Q: What does r2SCAN+rVV10 give for CsTl2Br2Cl [I4/mmm]?
A: The average atomic basin volume of cesium from Bader analysis is 38.2 Å3, the average atomic basin volume of thallium from Bader analysis is 34.1 Å3, the average atomic basin volume of bromine from Bader analysis is 40.8 Å3 and the average atomic basin volume of chlorine from Bader analysis is 36.3 Å3.

Task: estimate the r²SCAN result for Y8Sn5Ge [I-4].
Answer: Y-4d N(EF) per eV per Y atom 0.15, Sn-5s N(EF) per eV per Sn atom 0.001, Sn-5p N(EF) per eV per Sn atom 0.009, Ge-4s N(EF) per eV per Ge atom 0.001 and Ge-4p N(EF) per eV per Ge atom 0.007

Q: What does r2SCAN+U give for Sr2EuCu2NbO8 [I4/mcm]?
A: The average volume per atom is 12.5 Å^3/atom.

Task: estimate the r2SCAN+U shifted to the HSE06 gap result for TlNiF6 [P-1].
Answer: n(589 nm) at 53° from the b axis 1.70, refractive index at 589 nm in a direction 42° from the a axis 1.83 and principal refractive index at 589 nm (axis inclined 22° to c) 1.87